At the v2-sregTM level, rhombohedral LaNiAl₄Ge₂ (space group R-3m, rhombohedral) (+2% equibiaxial strain in (0001)) shows a density of states within about 0.2 eV of the Fermi level of 0.240 states/eV per atom.